- Sn2AuCuSr (P1): WC (remark: doubtful: it includes the strain energy of another functional's geometry) energy of mixing from SrCu2Sn2 and SrAu2Sn2 in the C2/m structure 2.378 meV/atom
- Sn4Au3CuSr2 (P1): WC (remark: doubtful: it includes the strain energy of another functional's geometry) energy of mixing from SrCu2Sn2 and SrAu2Sn2 in the C2/m structure -0.569 meV/atom